formula; case; functional; remark; mean length of the stretching bonds [Å]
α-cristobalite SiO2(101) with a single-silanol density of 4.9 nm⁻²; band of the Si-O stretch of OH bonded to Si and Y (one mode per cell) at the reacting site after the step Y-O-H* + HfCl4 → Y-O-HfCl3* + HCl (earlier: YCp3 binds at O-H and loses Cp as CpH, then H2O replaces the grafted group's Cp with OH, releasing CpH (twice)), computational cell 1.6 nm² in area; GGA-PBEsol; "another conformer than in r2SCAN+rVV10; one OH had gained or lost an atom beforehand, which the equation doesn't show; the product may have lower forms"; 1.652